tetragonal SnPbO3 [I4/mcm], +1.5% biaxial (001) strain at constant perpendicular cell length by GGA-PBEsol -> E_strain 6.017 meV/atom, ⟨σ∥⟩ (tension positive) 4.806 GPa
Y2Si2Se7 [C2/m] by LDA (remark: doubtful: it includes the strain energy of another functional's geometry) -> E_form -0.87 eV per atom
trigonal NiPd4Co5 [P3m1] by MS-B86bl (remark: doubtful: it includes the strain energy of another functional's geometry) -> E_form 0.05 eV per atom
trigonal WPbS2Se2 [P-3m1] by SCAN -> D(E) averaged from about 0.2 eV below to about 0.2 eV above EF 0.362 states/eV per atom
half-Heusler PdTiGe by r²SCAN -> E_form -0.68 eV per atom
hexagonal Al2PtIrMg4 [P-6m2], under biaxial strain of -2% in the (0001) plane by HSE -> average volume per atom 17.1 Å3/atom
monoclinic C26H28N4O2 [P21/c], pressure: 1 GPa by HSE06+D3(BJ) (remark: without LO-TO splitting) -> highest-frequency Γ mode without LO–TO splitting 3289 1/cm
orthorhombic Al2InAs3 [Imm2], under uniaxial strain of +2% in the [001] direction, other dimensions fixed by SevenNet-0 (machine-learned potential) -> E_strain 2.589 meV/atom, uniaxial stress (+ tensile, − compressive) 1.625 GPa
tetragonal Ir2CoNi13 [P4/mmm] by vdW-DF2 -> D(E) averaged from about 0.4 eV below to about 0.4 eV above EF 1.661 states/eV per atom, spin polarization near EF -33.98 %, maximum site-projected spin moment 1.649 μ_B
rhombohedral AlGa6P6As [R3m], pressure: 4 GPa by r²SCAN -> calculated direct gap Eg,dir 1.877 eV
tetragonal CdKRbO2 [I4mm], under biaxial strain of +1.5% in the (001) plane by HSE -> calculated band gap Eg 2.99 eV
Hf3Nb3Ir2 [Pmm2] by r²SCAN -> bulk modulus B 194 GPa
tetragonal PbInZn4Hf6 [I4/mmm] by GGA-PBEsol -> average volume per atom 18.8 Å3/atom
orthorhombic Zn3SSeTe [Imm2] by GLLB-SC -> calculated direct gap Eg,dir 1.962 eV
monoclinic Al3Ga4As7 [C2], ordering with C2 symmetry, 48% of pairs unlike by rev-vdW-DF2 (remark: doubtful: it includes the strain energy of another functional's geometry) -> E_form -0.39 eV per atom
trigonal NbHfSe4 [P-3m1] by r2SCAN+rVV10 -> C33 42.72 GPa, C44 14.02 GPa, Hill-averaged Poisson ratio 0.213
monoclinic NiCoGeSi [Pm], under biaxial strain of +1% in the (001) plane by r²SCAN -> longest Si–X distance (X = first-shell neighbor) 2.388 Å, relative change in the (001) interplanar spacing -0.910 %
tetragonal Sn2ReMnNd2 [P-4m2] by PET-OMat-S (machine-learned potential) -> C44 16.16 GPa, Hill-averaged Poisson ratio 0.324, longitudinal acoustic velocity (polycrystalline average) 3.651 km/s, isotropic aggregate VS 1.862 km/s, θD from the mean sound velocity 214.5 K
monoclinic Ta2P3 [C2/m] by r²SCAN -> D(E) averaged from about 0.2 eV below to about 0.2 eV above EF 0.454 states/eV per atom
monoclinic PtVS4 [P2/m] by rev-vdW-DF2 -> magnetic moment per atom 0.17 μB per atom
tetragonal AlNi7Ge2 [I4/mmm] by r²SCAN -> calculated band gap Eg 0.00 eV
cubic EuPo [Fm-3m] by r²SCAN -> magnetic moment per atom 3.50 μB per atom
rhombohedral Co4MoTi3 [R-3m] by r²SCAN -> D(E) averaged from about 0.2 eV below to about 0.2 eV above EF 0.535 states/eV per atom, spin polarization near EF 54.21 %, maximum site-projected spin moment 1.581 μ_B
C22H4F8O2 [P-1], at 2 GPa by HSE06+D3(BJ) -> calculated direct gap Eg,dir 2.723 eV
cubic Ir3Fe [Pm-3m], under biaxial strain of +1.5% in the (111) plane by BEEF-vdW -> magnetic moment per atom 0.00 μB per atom
tetragonal Sc2ZnGeN4 [I-42m] by GGA-PBEsol -> volumetric mass density 4.596 g/cm3, average distance from each atom to its closest neighbor 1.956 Å, length of lattice vector a 4.717 Å, c lattice constant 9.223 Å, avg. NN distance at the Sc site (4 neighbors) 2.073 Å
orthorhombic Nb2O5 [Pmma] by r²SCAN -> length of lattice vector a 7.365 Å, lattice parameter b 3.838 Å, c lattice constant 6.182 Å, volumetric mass density 5.051 g/cm3, average distance from each atom to its closest neighbor 1.929 Å [measured: Nb2O5 (phase not stated): density 4.55 g/cm³]
trigonal As3Al5N7P [P3m1] by GGA-PBEsol -> calculated band gap Eg 0.00 eV
orthorhombic Al5Co6Nb [Cmmm] by r²SCAN (remark: doubtful) -> arithmetic mean of the Voigt and Reuss shear moduli 105.0 GPa, E_VRH 265.3 GPa, Hill-averaged Poisson ratio 0.264, longitudinal acoustic velocity (polycrystalline average) 6.971 km/s, isotropic aggregate VS 3.948 km/s, θD from the mean sound velocity 571.8 K
tetragonal ordered Si0.5Sn0.5 [I-4], under biaxial strain of +1.6% in the (001) plane by HSE -> calculated band gap Eg 0.92 eV
Ni3Cu [Pmm2] by HSEsol -> magnetic moment per atom 0.53 μB per atom
tetragonal MgLa2BaS5 [I4/mcm] by SCAN0 -> calculated direct gap Eg,dir 3.236 eV